Computed values

Q: What does DFT-LDA give for a neutral chromium vacancy defect (VCr) in ZnCr2Se4 (#227) (28-atom cell, chemical potentials of the pure elements) (remark: doubtful: it includes the strain energy of another functional's geometry)?
A: The E_form is 2.8 eV.

Q: What does GGA-PBEsol give for Ga3B3As5N (#157)?
A: The hole effective mass (harmonic mean over directions) is 0.274 m0, the arithmetic mean of the Voigt and Reuss shear moduli is 76.09 GPa, the isotropic Young's modulus in the Voigt–Reuss–Hill (VRH) scheme is 185.3 GPa, the Γ-point frequency of the computational cell's topmost phonon branch is 862.7 1/cm, the mixing energy relative to GaBN2 and GaBAs2 in the P3m1 structure is -34.52 meV/atom and the VRH Poisson's ratio is 0.217.

Q: What does r²SCAN give for ScIn5Y2N8 (#6) (remark: doubtful)?
A: The hole effective mass (harmonic mean over directions) is 0.607 m0.

Task: estimate the GGA-PBE result for the GaAlN2(0 1 0) surface (#8) (film thickness 4.8 Å).
Answer: average distance from each atom to its closest neighbor 1.853 Å, slab thickness d between the centres of the outermost atoms 3.265 Å and shortest interatomic distance 1.798 Å

Task: estimate the HSE06@PBE result for beta-Si3N4.
Answer: computed bandgap 5.8 eV
In the lab, Si3N4 (amorphous) shows a band gap of 5.0 eV (298 K).

Task: estimate the HSE result for a slab cut parallel to the (110) plane of AlSb (t ≈ 8 Å, outermost Sb atoms replaced with Bi).
Answer: computed bandgap 0.0 eV

Task: estimate the r²SCAN result for RuFe2Co3 (#123).
Answer: electronic density of states near the Fermi level (within about 0.4 eV) 0.555 states/eV per atom, spin polarization near the Fermi level -14.71 % and highest spin moment of any atom 2.935 μB

Task: estimate the GGA-PBEsol result for Ge2SnSi3N8 (Pm).
Answer: electron effective mass 0.37 m0

Task: estimate the GGA-PBEsol result for a neutral carbon-on-silicon antisite (CSi) (site 1 of 3) in TaSi3C4 (#156) (32-atom simulation cell).
Answer: electronic density of states near the Fermi level (within about 0.4 eV) 0.230 states/eV per atom

Q: What does DFT-LDA give for a neutral scandium vacancy defect (VSc) (6-fold site) in Sc3C2F (#164) (24-atom simulation cell) (remark: doubtful: the moment doesn't fit the electron count, so bands are partly filled on this k-mesh)?
A: The total spin moment ms of the cell is 2.421 μB and the highest spin moment of any atom is 0.251 μB.

Task: estimate the revPBE result for Na2CuAgCo4O8 (P-1).
Answer: average volume per atom 10 Å³/atom

Q: What does r2SCAN+SOC give for the MoRu(11-20) surface (#187) (film thickness 4.1 Å)?
A: The electronic density of states near the Fermi level (within about 0.2 eV) is 1.132 states/eV per atom.

Q: What does PBE+D3(BJ) give for a neutral bismuth-on-antimony antisite (BiSb) in a sheet of SnBiSbTe4 (28-atom cell, chemical potentials of the pure elements) (remark: doubtful: it includes the strain energy of another functional's geometry)?
A: The E_form is -0.3 eV.

Task: estimate the optB88-vdW result for the In2AlNSb2(11-20) surface (#156) (film thickness 4.1 Å) (remark: doubtful: it includes the strain energy of another functional's geometry).
Answer: E_surf 0.3 J m-2

Task: estimate the GGA-PBEsol result for a neutral rhodium-on-molybdenum antisite (RhMo) in MoRh (#166) (biaxial ε∥ = -1% in (0001) ({111} in cubic indices), 32 atoms/cell).
Answer: electronic density of states near the Fermi level (within about 0.4 eV) 0.970 states/eV per atom

Q: What does GGA-PBEsol give for a neutral iron-on-nickel antisite (FeNi) (next to 8 Ni and 4 Pt) in FePtNi6 (#123) (32-atom cell, chemical potentials of the pure elements)?
A: The E_form is -0.2 eV.